Simulation summary

crystal	case	theory	remark	result
Ge-substituted Pca2₁ Hf0.5Zr0.5O2, 6.25% of cation sites	+1% biaxially strained (111) film, disorder represented by a single Hf15Zr15Ge2O64 SQS, concerted polarization flip, polar and spacer layers exchanging roles	r²SCAN+rVV10	not checked against measurements	energy of the switched state referenced to the as-built state, dopants staying on the same sites 0.4 meV per formula unit; P_s along c (ΔP/2) 41.4 μC/cm²; out-of-plane component of the spontaneous polarization (P_s) 23.9 μC/cm²
HfO2:Mg (Pca2₁, 6.25% cation-site substitution, 3.12% of O sites vacant for charge balance)	unstressed, a single quasi-random Hf30Mg2O62 supercell, uniform P reversal in which polar and spacer layers trade places	r²SCAN	not checked against measurements	energy of the switched state referenced to the as-built state, dopants staying on the same sites 35.1 meV per formula unit; P_s along c (ΔP/2) 44.9 μC/cm²
Pca2₁ HfO2 with Zr on 50% of cation sites, the dopants filling neighbouring cation planes one after another along b	zero stress, Hf16Zr16O64 supercell, homogeneous switching with the polar and spacer layers exchanging roles	LDA	not checked against measurements	energy of the switched state referenced to the as-built state, dopants staying on the same sites 0.8 meV per formula unit; P_s along c (ΔP/2) 56.6 μC/cm²
polar orthorhombic (Pca21) ZrO2 with In on 6.25% of the cation sites and Ta on 6.25% of the cation sites	stress-free, one quasi-random Zr28In2Ta2O64 cell, uniform polarization reversal with the polar and spacer layers swapping roles	r²SCAN	not checked against measurements	energy of the switched state referenced to the as-built state, dopants staying on the same sites 1.4 meV per formula unit; P_s along c (ΔP/2) 51.2 μC/cm²
wurtzite AlN with Sb on 16.7% of the cation sites	stress-free, one quasi-random Al40Sb8N48 cell, uniform polarization reversal through the layered hexagonal structure	LDA	not checked against measurements	energy of the switched state referenced to the as-built state, dopants staying on the same sites -4.8 meV per formula unit
Y/Ta co-substituted Pca2₁ HfO2 (Y on 12.5% of cation sites, Ta on 12.5% of cation sites)	unstressed, a single quasi-random Hf24Y4Ta4O64 supercell, uniform P reversal in which polar and spacer layers trade places	r²SCAN+rVV10	not checked against measurements	energy of the switched state referenced to the as-built state, dopants staying on the same sites -6.9 meV per formula unit; P_s along c (ΔP/2) 52.8 μC/cm²
Pca2_1 ZrO2:(La,Al) with 3.12% La and 3.12% Al on the cation sublattice and 1.56% charge-compensating V_O on the O sublattice	unstressed, a single quasi-random Zr30LaAlO63 supercell, uniform P reversal in which polar and spacer layers trade places	PBEsol	not checked against measurements	energy of the switched state referenced to the as-built state, dopants staying on the same sites 15.0 meV per formula unit; P_s along c (ΔP/2) 47.8 μC/cm²
Pca2_1 HfO2:(Al,Sc) with 3.12% Al and 3.12% Sc on the cation sublattice and 1.56% charge-compensating V_O on the O sublattice	unstressed, a single quasi-random Hf30AlScO63 supercell, uniform P reversal in which polar and spacer layers trade places	r²SCAN+rVV10	not checked against measurements	energy of the switched state referenced to the as-built state, dopants staying on the same sites 13.4 meV per formula unit; P_s along c (ΔP/2) 50.2 μC/cm²
Y/Ta co-substituted Pca2₁ ZrO2 (Y on 12.5% of cation sites, Ta on 12.5% of cation sites)	unstressed, a single quasi-random Zr24Y4Ta4O64 supercell, uniform P reversal in which polar and spacer layers trade places	PBEsol	not checked against measurements	energy of the switched state referenced to the as-built state, dopants staying on the same sites -5.9 meV per formula unit; P_s along c (ΔP/2) 53.0 μC/cm²
HfO2:Ba (Pca2₁, 3.12% cation-site substitution, 1.56% of O sites vacant for charge balance)	+1% biaxially strained (111) film, disorder represented by a single Hf31BaO63 SQS, concerted polarization flip, polar and spacer layers exchanging roles	LDA	not checked against measurements	energy of the switched state referenced to the as-built state, dopants staying on the same sites 25.5 meV per formula unit; P_s along c (ΔP/2) 50.8 μC/cm²
polar orthorhombic Hf0.5Zr0.5O2 containing Sn on 6.25% of cation sites and uncompensated V_O on 1.56% of O sites	unstressed, a single quasi-random Hf15Zr15Sn2O63 supercell, uniform P reversal in which polar and spacer layers trade places	LDA	not checked against measurements	energy of the switched state referenced to the as-built state, dopants staying on the same sites 20.2 meV per formula unit; P_s along c (ΔP/2) 53.5 μC/cm²
ZrO2:Sr (Pca2₁, 3.12% cation-site substitution, 1.56% of O sites vacant for charge balance)	(001) film, +2% biaxial strain, Zr31SrO63 SQS cell, homogeneous polarization switching via the tetragonal phase	r²SCAN	not checked against measurements; the tetragonal structure is no minimum here, so the path may pass by others	energy of the switched state referenced to the as-built state, dopants staying on the same sites 17.3 meV per formula unit; P_s along c (ΔP/2) 37.7 μC/cm²
Gd/Ta co-substituted Pca2₁ Hf0.5Zr0.5O2 (Gd on 6.25% of cation sites, Ta on 6.25% of cation sites)	zero pressure, single Hf14Zr14Gd2Ta2O64 SQS realization, uniform (no nucleation or domain walls) switching through the tetragonal phase	r²SCAN+rVV10	not checked against measurements	energy of the switched state referenced to the as-built state, dopants staying on the same sites -4.7 meV per formula unit; P_s along c (ΔP/2) 53.1 μC/cm²
La/Ta co-substituted Pca2₁ ZrO2 (La on 6.25% of cation sites, Ta on 6.25% of cation sites)	zero pressure, single Zr28La2Ta2O64 SQS realization, uniform (no nucleation or domain walls) switching through the tetragonal phase	r²SCAN+rVV10	not checked against measurements	energy of the switched state referenced to the as-built state, dopants staying on the same sites -6.3 meV per formula unit; P_s along c (ΔP/2) 51.3 μC/cm²
Pca2_1 ZrO2:(La,Ge) with 6.25% La and 3.12% Ge on the cation sublattice and 1.56% charge-compensating V_O on the O sublattice	zero pressure, single Zr29La2GeO63 SQS realization, uniform (no nucleation or domain walls) switching through the tetragonal phase	r²SCAN	not checked against measurements	energy of the switched state referenced to the as-built state, dopants staying on the same sites 19.3 meV per formula unit; P_s along c (ΔP/2) 40.3 μC/cm²
Ti-substituted Pca2₁ Hf0.5Zr0.5O2, 9.38% of cation sites	unstressed, a single quasi-random Zr15Hf14Ti3O64 supercell, uniform P reversal in which polar and spacer layers trade places	r²SCAN+rVV10	not checked against measurements	energy of the switched state referenced to the as-built state, dopants staying on the same sites 0.7 meV per formula unit; P_s along c (ΔP/2) 50.7 μC/cm²